Computed values

With optB88-vdW, we obtain for Mo3WS8 (Pmm2) (-1.2% biaxial strain in the (010) plane) (remark: doubtful) an electron band mass of 0.69 mₑ.

With DFT-r2SCAN, we obtain for Sc2BeP2S (P-6m2) (at 3 GPa) a ΔV/V of -4.012 %.

Calculations on Cd3BeSe2Te2 (P3m1) with SevenNet-0 (machine-learned potential) (remark: doubtful: the cell is unstable against strain in DFT) yield a VRH shear modulus G of 8.42 GPa, a VRH Young's modulus of 23.56 GPa, an elastic constant C11 of 43.77 GPa, an elastic constant C12 of 34.46 GPa, an elastic constant C13 of 30.65 GPa and an elastic constant C33 of 85.72 GPa.

With DFT-PBEsol, we obtain for AlCoRuNb (P4mm) (-0.8% biaxial strain in the (001) plane) a unit-cell edge length a of 3.035 angstrom, a length of lattice vector c of 5.851 angstrom, a mass per unit volume of 8.621 g/cm^3, a mean nearest-neighbour (NN) spacing of 2.573 angstrom, a d_min(Co–first shell) of 2.557 angstrom and a longest Co–X distance (X = first-shell neighbor) of 3.035 angstrom.

Calculations on HgSn3 (P63/mmc) with PBE+D3 yield a formation enthalpy of 0.06 eV/atom.

Calculations on Ag2CoSn (F-43m) with optB88-vdW yield a total magnetic moment per atom of 0.20 μB/atom.

Calculations on BiInIr (F-43m) with DFT (LDA) (remark: without LO-TO splitting) yield a highest phonon wavenumber at q = 0 (without LO–TO splitting) of 136 cm^-1.

Calculations on Ba3SeTe2 (P-6m2) with PET-OMat-S (machine-learned potential) yield a formation enthalpy of -1.81 eV/atom.